Simulation summary

Compound; Space group; System; Functional; Remark; Result
hexagonal moly disilicide; -; Be_Si center, site fraction 1/18; r²SCAN; -; "lattice parameter along the a axis 4.600 Å; cell length c 6.488 Å; average bond length at the dopant site (10 nearest neighbors) 2.573 Å; change in average atomic volume -0.675 %"
tetragonal La2PoTe; P4/mmm; -; HSEsol; -; calculated energy gap 0.0 eV
tetragonal Ag2Pd9Nb; P4/mmm; Li_Ag center, site fraction 1/4; LDA; doubtful: it includes the strain energy of another functional's geometry; substitution energy E_sub -0.9 eV
rhombohedral FeRuCrGe; R3m; In_Ge center, site fraction 1/8; GGA-PBEsol; -; calculated E_gap (HOMO-LUMO) 0.000 eV
rhombohedral SnInAu2; R3m; (11-20) surface, 5.9 Å slab; GGA-PBEsol; -; "average nearest-neighbour interatomic distance 2.720 Å; height difference between the highest and lowest nuclei in the film 4.147 Å; smallest interatomic separation 2.687 Å"
chalcopyrite zinc tin diphosphide; I-42d; Pd_Zn center, site fraction 1/8; HSE; doubtful: it includes the strain energy of another functional's geometry; substitution energy E_sub 1.3 eV
rhombohedral ZnNi4O8; R-3m; -; r2SCAN-L; not the ground state; "D(E) averaged from about 0.4 eV below to about 0.4 eV above EF 0.402 states/eV per atom; spin polarisation near the Fermi level 18.74 %; largest on-site spin moment 1.506 μB"
BiMgS2Br; -; (100) film, about 13 Å thick, orientation given in the ordered crystal's axes, with lanthanum in place of the outermost bismuth; r²SCAN; -; ionisation energy 3.8 eV